Simulation summary

r²SCAN gives Al2Se3 (Cc) a single-crystal elastic constant C11 of 53.2 GPa, a single-crystal elastic constant C12 of 17.4 GPa, a single-crystal elastic constant C13 of 15.2 GPa, a single-crystal elastic constant C22 of 56.9 GPa, a single-crystal elastic constant C23 of 18.6 GPa and a single-crystal elastic constant C33 of 93.1 GPa.
r²SCAN gives YP3O9 (Cc, #9) a single-crystal elastic constant C46 of 9.7 GPa.
r²SCAN predicts that Ba2MgGe2O7 (P-421m) has a single-crystal elastic constant C11 of 130 GPa, a single-crystal elastic constant C12 of 60.1 GPa, a single-crystal elastic constant C13 of 56.3 GPa, a single-crystal elastic constant C33 of 124 GPa, a single-crystal elastic constant C44 of 35.5 GPa and a single-crystal elastic constant C66 of 43.2 GPa.
r2SCAN+U and HSE06 gives GeVMoO6 (Pc, #7) a single-crystal elastic constant C46 of 5.2 GPa.
r2SCAN+rVV10 and r2SCAN predicts that CaHAsO4·2H2O (Cc) has a single-crystal elastic constant C44 of 16.6 GPa, a single-crystal elastic constant C55 of 25.8 GPa, a single-crystal elastic constant C66 of 8.8 GPa, a single-crystal elastic constant C15 of -2.3 GPa, a single-crystal elastic constant C25 of -2.7 GPa and a single-crystal elastic constant C35 of -5.9 GPa.
r²SCAN gives zinc beryllium sulfide (ZnBe2S3) (Fdd2, #43) a single-crystal elastic constant C11 of 174 GPa, a single-crystal elastic constant C12 of 32.2 GPa, a single-crystal elastic constant C13 of 65.2 GPa, a single-crystal elastic constant C22 of 176 GPa, a single-crystal elastic constant C23 of 65.0 GPa and a single-crystal elastic constant C33 of 138 GPa.
r2SCAN+rVV10 and r2SCAN gives In3AsSe3 (Cm, #8) a single-crystal elastic constant C44 of 21.5 GPa, a single-crystal elastic constant C55 of 14.0 GPa, a single-crystal elastic constant C66 of 10.9 GPa, a single-crystal elastic constant C15 of 0.3 GPa, a single-crystal elastic constant C25 of 3.0 GPa and a single-crystal elastic constant C35 of -9.3 GPa.
r2SCAN+U and HSE06 gives FeV3(PO4)6 (R3, #146) a single-crystal elastic constant C15 of 0.5 GPa.
r2SCAN+rVV10 and r2SCAN predicts that silver cadmium indium sulfide (AgCd2InS4) (I-42m, #121) has a single-crystal elastic constant C11 of 74.0 GPa, a single-crystal elastic constant C12 of 58.0 GPa, a single-crystal elastic constant C13 of 57.5 GPa, a single-crystal elastic constant C33 of 72.1 GPa, a single-crystal elastic constant C44 of 22.0 GPa and a single-crystal elastic constant C66 of 23.1 GPa.
r2SCAN+rVV10 and r2SCAN predicts that Cd4ZnTe5 (R3m) has a single-crystal elastic constant C11 of 66.3 GPa, a single-crystal elastic constant C12 of 32.8 GPa, a single-crystal elastic constant C13 of 30.2 GPa, a single-crystal elastic constant C33 of 74.9 GPa, a single-crystal elastic constant C44 of 12.7 GPa and a single-crystal elastic constant C14 of -5.5 GPa.
r2SCAN+rVV10 and r2SCAN predicts that potassium gold sulfide (K4Au6S5) (P-62c, #190) has a single-crystal elastic constant C11 of 37.2 GPa, a single-crystal elastic constant C12 of 21.4 GPa, a single-crystal elastic constant C13 of 22.0 GPa, a single-crystal elastic constant C33 of 37.6 GPa and a single-crystal elastic constant C44 of 12.2 GPa.
r2SCAN+rVV10 and r2SCAN predicts that yttrium gold telluride (YAuTe2) (Ima2, #46) has a single-crystal elastic constant C44 of 18.0 GPa, a single-crystal elastic constant C55 of 21.9 GPa and a single-crystal elastic constant C66 of 53.4 GPa.